Computed values

| Compound | Symmetry | Functional | Remark | ΔH_mix from the Imma end members Sb and As [meV/atom] |
|---|---|---|---|---|
| Sb7As | Fmm2 | r²SCAN+D3(BJ) | doubtful: the cell and its end members may not have kept one structure | 9.086 |